Computed values

PET-OMAD-S (machine-learned potential) predicts that ordered Ge$_{0.25}$Si$_{0.75}$ (No. 164) has a cell volume per atom of 20.6 Å³ per atom.
DFT (r2SCAN) gives ZrPtSe$_2$Te$_2$ (No. 156) (uniaxial strain ∥ [11$\bar{2}$0]: +1.5%, transverse dimensions constant) a near-Fermi-level density of states (DOS, window half-width ≈ 0.2 eV) of 0.157 states/eV per atom.
DFT-PBEsol predicts that PbSnTe$_2$ (No. 160) has a lowest zone-centre optic mode frequency (negative when imaginary) of 52.87 cm⁻¹.
DFT (r2SCAN) predicts that MgMnPt$_4$Au$_2$N$_2$ (No. 139) (remark: not the ground state) has a calculated VBM–CBM gap of 0.00 eV.